Formula & Space group & System & Functional & Remark & Result \\
\hline
(110) ZnNi5Sc4 surface & P4/mmm, no. 123 & 8.8 Å film & HSEsol & doubtful & N(E) within ~0.2 eV of EF 0.393 states/eV per atom \\
SnHf4Se10 & C2/m, no. 12 & neutral v_Se (site 2 of 5), 30-atom cell & rVV10 & - & N(E) within ~0.4 eV of EF 0.157 states/eV per atom \\
antifluorite Mg2Ge & Fm-3m & Zr substituting for Mg, 1 in 16 & AM05 & doubtful & ΔE_sub 0.42 eV \\
Y2RhPt5 & Pbam & neutral H interstitial, 32-atom cell, from the pure elements & r2SCAN+SOC & doubtful: it includes the strain energy of another functional's geometry & ΔEf -0.17 eV \\
Zn7CdSeTe7 & P1, no. 1 & neutral v_Zn (site 1 of 7), 32-atom cell & DFT (r2SCAN) & - & average outward relaxation of the first-neighbor shell around the defect -0.143 Å; largest host-atom relaxation distance 0.190 Å \\
Ga3InPSb3 & P1, no. 1 & Ge_Sb (next to 3 Ga and 1 In), 1 in 12 & r2SCAN+D3(BJ)-ATM & - & computed gap between the highest occupied and lowest unoccupied levels 0.000 eV \\
LaY4Al2 & R-3m & - & DFT (r2SCAN) & - & enthalpy of formation -0.25 eV per atom \\
Al4SrO7 & C2/c, no. 15 & Hf_Al (site 2 of 2), 1 in 8 & rSCAN & - & total spin magnetic moment of the cell 1 μ_B; maximum spin magnetic moment on a single atom 0.287 μ_B \\